First-principles data

CoTi(PO4)2 (P-1) / r2SCAN+U / highest phonon frequency 1296 cm-1 / highest longitudinal phonon frequency at gamma 1294 cm-1 / mean phonon frequency 495 cm-1 / Debye temperature of the mean phonon frequency 950 K / widest phonon gap 190 cm-1 / zero point energy 92.1 meV/atom
Sr2Ni2ZrS5 (C2/m) / r2SCAN meta-GGA / highest phonon frequency 344 cm-1 / mean phonon frequency 185 cm-1 / Debye temperature of the mean phonon frequency 355 K / widest phonon gap 16 cm-1 / zero point energy 34.4 meV/atom / isochoric specific heat at 298 K 0.424 J/(g K)
MgBi2O4 (C2/m, no. 12) / r2SCAN meta-GGA / highest phonon frequency 616 cm-1 / highest longitudinal phonon frequency at gamma 616 cm-1 / mean phonon frequency 290 cm-1 / Debye temperature of the mean phonon frequency 556 K / widest phonon gap 0 cm-1 / zero point energy 53.9 meV/atom
GaK3Cs6Sb4 (P63/mmc, no. 194) / r2SCAN+rVV10 / highest phonon frequency 201 cm-1 / highest longitudinal phonon frequency at gamma 201 cm-1 / mean phonon frequency 76 cm-1 / Debye temperature of the mean phonon frequency 146 K / widest phonon gap 52 cm-1 / zero point energy 14.1 meV/atom
AuBa2Se (Pmmn, no. 59) / r2SCAN+rVV10 / highest phonon frequency 128 cm-1 / mean phonon frequency 79 cm-1 / Debye temperature of the mean phonon frequency 152 K / widest phonon gap 0 cm-1 / zero point energy 14.8 meV/atom / isochoric specific heat at 298 K 0.179 J/(g K)
layered double perovskite CdCs4Sb2Cl12 / r2SCAN+rVV10 / highest phonon frequency 304 cm-1 / mean phonon frequency 111 cm-1 / Debye temperature of the mean phonon frequency 214 K / widest phonon gap 16 cm-1 / zero point energy 20.7 meV/atom / isochoric specific heat at 298 K 0.349 J/(g K)
SnMnO4 (Cmmm, no. 65) / r2SCAN+U / highest phonon frequency 805 cm-1 / mean phonon frequency 407 cm-1 / Debye temperature of the mean phonon frequency 781 K / widest phonon gap 0 cm-1 / zero point energy 75.7 meV/atom / isochoric specific heat at 298 K 0.452 J/(g K)
BaZr4P6O24 (R-3, no. 148) / r2SCAN meta-GGA / highest phonon frequency 1238 cm-1 / highest longitudinal phonon frequency at gamma 1236 cm-1 / mean phonon frequency 483 cm-1 / Debye temperature of the mean phonon frequency 926 K / widest phonon gap 332 cm-1 / zero point energy 89.8 meV/atom
CoMg5O6 (C2/m, no. 12) / r2SCAN+U / highest phonon frequency 678 cm-1 / highest longitudinal phonon frequency at gamma 677 cm-1 / mean phonon frequency 383 cm-1 / Debye temperature of the mean phonon frequency 735 K / widest phonon gap 0 cm-1 / zero point energy 71.3 meV/atom
mullite-type Al4Bi2O9 / r2SCAN meta-GGA / highest phonon frequency 949 cm-1 / highest longitudinal phonon frequency at gamma 949 cm-1 / mean phonon frequency 422 cm-1 / Debye temperature of the mean phonon frequency 810 K / widest phonon gap 48 cm-1 / zero point energy 78.5 meV/atom
Ta7InO19 (P-6c2, no. 188) / r2SCAN meta-GGA / highest phonon frequency 996 cm-1 / mean phonon frequency 372 cm-1 / Debye temperature of the mean phonon frequency 714 K / widest phonon gap 53 cm-1 / zero point energy 69.2 meV/atom / isochoric specific heat at 298 K 0.300 J/(g K)
SnAu2F8 (P-1, no. 2) / r2SCAN+rVV10 / highest phonon frequency 675 cm-1 / highest longitudinal phonon frequency at gamma 675 cm-1 / mean phonon frequency 272 cm-1 / Debye temperature of the mean phonon frequency 521 K / widest phonon gap 77 cm-1 / zero point energy 50.5 meV/atom